Simulation summary

DD-r2SCANH with spin-orbit coupling gives GeO8Ti3 [C222] a smallest vertical gap relative to the band gap E_g, both from DD-r2SCANH of 0.00 eV. DD-r2SCANH with spin-orbit coupling gives Al2O5Sr2 [Ima2] a smallest vertical gap relative to the band gap E_g, both from DD-r2SCANH of 0.00 eV.